DFT results

formula & system & functional & remark & result \\
\hline
second transition state in the aqueous cleavage of the Ge-Ge bond of Ge(OGeH3)2(GeH3)-GeH3 (a cluster model of germanium under its native oxide) by water & 3 further explicit waters, in pure water, associative path; at this point: Ge-Ge breaks & ωB97M-V/SMD//B3LYP-D4 & - & bond order (Wiberg) of the Ge–Ge linkage to the departing fragment 0.22; intrinsic atomic orbital (IAO) charge on the Ge center 1.24 e; IAO-derived partial atomic charge on the Ge being displaced -0.35 e \\
second transition state in the aqueous cleavage of the Ge-Ge bond of Ge(SiH3)2(OH)-GeH3 (a cluster model of SiGe) by OH⁻ & 3 further explicit waters, etchant at 1 mol/L, associative path; at this point: Ge-Ge breaks & ωB97M-V/SMD//B3LYP-D4 & - & bond order (Wiberg) of the Ge–Ge linkage to the departing fragment 0.08; intrinsic atomic orbital (IAO) charge on the Ge center 0.82 e; IAO-derived partial atomic charge on the Ge being displaced -0.40 e \\
transition state in the aqueous oxidation of the Ge-Ge bond of Ge(GeH3)3-GeH3 (a cluster model of germanium) by H2SO5 & 3 further explicit waters, etchant at 1 mol/L, its parts already together, one-step oxidation; at this point: 2 Ge-O bonds form, Ge-Ge breaks, O-O breaks and 2 H transfers & ωB97M-V/SMD//B3LYP-D4 & probably too high, as this functional overestimates saddles with a long O-O bond & bond order (Wiberg) of the Ge–Ge linkage to the departing fragment 0.80; intrinsic atomic orbital (IAO) charge on the Ge center -0.10 e; IAO-derived partial atomic charge on the Ge being displaced 0.38 e; Wiberg bond order (WBO) of the forming germanium–oxygen bond 0.14 \\
the second transition state in the aqueous cleavage of the Ge-Ge bond of GeH2-Ge on an edge of a ten-atom cage cut from germanium and capped with H, as on a (100) face (a cluster model of germanium) by HF2⁻ & 3 further explicit waters, etchant at 1 mol/L, direct path with no adduct; at this point: H transfer & ωB97M-V/SMD//B3LYP-D4 & - & bond order (Wiberg) of the Ge–Ge linkage to the departing fragment 0.04; intrinsic atomic orbital (IAO) charge on the Ge center 0.71 e; IAO-derived partial atomic charge on the Ge being displaced -0.17 e \\
first transition state in the aqueous cleavage of the Ge-Ge bond of GeH2(GeH3)-GeH3 (a cluster model of germanium) by water & 4 further explicit waters, in pure water, direct path with no adduct; at this point: Ge-O forms, Ge-Ge breaks and 2 H transfers & ωB97M-V/SMD//B3LYP-D4 & - & bond order (Wiberg) of the Ge–Ge linkage to the departing fragment 0.35; intrinsic atomic orbital (IAO) charge on the Ge center 0.55 e; IAO-derived partial atomic charge on the Ge being displaced -0.28 e; Wiberg bond order (WBO) of the forming germanium–oxygen bond 0.52 \\